CH3CH2I(ads) → CH2CH2I(ads) + H(ads) on Ru(0001) with 2.9 nm⁻² of preadsorbed trimethylenemethane, 1.02 nm² cell, tmm: trimethylenemethane
functional: harmonic transition-state theory on RPBE//rev-vdW-DF2
remark: further bonds break past the saddle
base-10 logarithm of the reaction probability per incident gas molecule at 300 °C, if not blocked by the layer: -25.3